DFT results

Q: What does SevenNet-l3i5+D3(BJ) (machine-learned potential) give for LaGaO2S (P4mm)?
A: The K0 is 93 GPa.

Task: estimate the MACE-MPA-0 (machine-learned potential) result for Ta6V2CrCo3 (Immm).
Answer: arithmetic mean of the Voigt and Reuss shear moduli 68.58 GPa, modulus of elasticity (Hill average) 186.6 GPa, highest phonon frequency at q = 0 for the cell used in the calculation 224.7 cm-1, mixing enthalpy with respect to Fm-3m Ta2CrCo and Fm-3m Ta2VCo 3.611 meV/atom, νH 0.360 and longitudinal acoustic velocity (polycrystalline average) 4.873 km/s

Task: estimate the GGA-PBEsol result for WErO4 (Cmmm).
Answer: heat of formation -2.62 eV per atom

Q: What does DFT-LDA give for AgPdRb2F6 (Fm-3m) (remark: doubtful: a missing or small moment may come from starting with too little spin, or none)?
A: The electronic DOS in a window of about ±0.2 eV centered on the Fermi energy is 0.369 states/eV per atom.

Q: What does PET-OMat-S (machine-learned potential) give for Ga2CuLiSe2S2 (C2)?
A: The heat of formation is -0.73 eV per atom.

Q: What does r2SCAN+SOC give for PbSn3Mo2 (Fmm2)?
A: The heat of formation is 0.16 eV per atom.

Task: estimate the PET-OMAD-S (machine-learned potential) result for CN (Pnnm) (ε_biax = +0.5% in the (010) plane).
Answer: orientation-averaged phonon thermal conductivity at room temperature 450.5 W/(m·K) and isotopically pure lattice thermal conductivity κ_pure at room temperature, averaged over x, y and z 459.4 W/(m·K)

Task: estimate the BEEF-vdW result for InLa2Si (Amm2).
Answer: electronic DOS in a window of about ±0.2 eV centered on the Fermi energy 1.048 states/eV per atom and Fermi velocity averaged over the Fermi surface 2.137 10⁵ m/s